Calculated properties

1. amorphous Ga-Zn-O with Ga:Zn = 1:2, Zn atom (bonded to 4 O; 2.40 Å from the defect) at interstitial H (charge +1; as a hydroxyl; nearest metals Zn at 2.3 Å, Zn at 2.4 Å, Ga at 2.5 Å, Zn at 2.8 Å and Zn at 3.0 Å): LAK on r2SCAN geometries (remark: such values missed their lab check; a learned potential made the glass; the sign means little, as η is near 1) C_Q(⁶⁷Zn) -14.2 MHz
2. amorphous phase of In-Ga-Zn-O with 1:3:6 cation stoichiometry, Zn atom (bonded to 3 O and 1 H; to 4 O without the defect; 1.68 Å from the defect) at an O vacancy holding one H (charge +1; as H on metal; the missing O was bonded to 1 In, 1 Ga and 2 Zn; nearest metals Zn at 1.9 Å, Zn at 2.0 Å, Ga at 2.4 Å, In at 2.4 Å and Zn at 2.9 Å): LAK on r2SCAN geometries (remark: such values missed their lab check; a learned potential made the glass) C_Q(⁶⁷Zn) -17.1 MHz